r²SCAN+rVV10 predicts that the reaction Si-O + NH3 → Si-NH2 + H-O of one molecule with one Si-O bond in amorphous Si44O66 cell representing SiOₓ at x = 1.5 (at one 1.64 Å bond picked for a low transition state, with the attacked Si bonded to 3 O and 1 Si, and the leaving O to 2 Si at an angle of 141° to the bond, in the product) (remark: the glass is a bond-switching model) has a net atomic charge on the attacked Si (Bader) of 2.37 e, a leaving O Bader charge of -1.51 e, a Bader effective charge of the N atom originating from the molecule of -1.60 e and a net Bader charge on the transferring H of 0.64 e.
HSE06 on r²SCAN+rVV10 geometries predicts that a substrate-free ultrathin HfO2 film (polar orthorhombic Pmn21 parent phase, (101) orientation, 6 cation layers) (orientation indexed to a 3.4 × 5.1 × 3.8 Å cell, 2 H2O taken up at each surface in every 26 Å² lateral cell, face naming from the as-cut polarization) (remark: not checked against measurements; the film left that phase as it relaxed, and what it became depends on the search) has a slab energy in excess of the bulk crystal and free H2O at 0 K, divided by the total area of both surfaces of -0.201 J/m² and a relative energy ΔE taking the bulk m-phase (P21/c) and isolated H2O at 0 K as zero of 80.9 meV per cation.
r²SCAN+rVV10 predicts that the etch step (*C)2(*CH)CH + HCl(g) → (*C)2CHCl + *CH2 (HCl breaking the C-C dimer bond) on C(100)-(2×1):H diamond with one H per dimer C (lateral cell size: 1.01 nm²) (remark: the saddle covers only a later part of the step) has a zero-point energy correction to the barrier relative to the adsorbed reactant of 0.09 eV and a ΔZPE (separated reactants → TS) of 0.10 eV.
PBEsol on HSE06 geometries predicts that the Ca–Mn complex (CaGa–MnGa) in GaN (charge -1, spin 2, about Cs symmetry, nucleus: Ga with 4 N at 1.90 to 1.96 Å, 3.29 Å from the atom with the most spin, mean of 2 alike) has a ⁶⁹Ga quadrupole coupling constant of -10.7 MHz and a ∫(ρ↑ − ρ↓) dV over the atom's Voronoi cell of 0.010 electrons.